First-principles data

At the DFT-PBEsol level, tetragonal Si₄C₃Ge (space group No. 121) (+1% uniaxial strain along [110]) shows a strain-induced change in total energy of 1.164 meV atom⁻¹ and a σ (uniaxial, tension positive) of 3.057 GPa.